## gas-phase reaction Y(SiH3)3 → Y(SiH3)2 + SiH3
PBE0-D3(BJ) results
Y-Si bond length to the leaving ligand in the reactant: 2.883 Å
total Wiberg-Mayer bond index to the leaving ligand: 0.84
reciprocal of the compliance constant of the bond that breaks: 85 N/m
q_Bader(LG), reactant (LG = leaving group): -0.61 e
unrelaxed electronic dissociation energy: 241 kJ mol⁻¹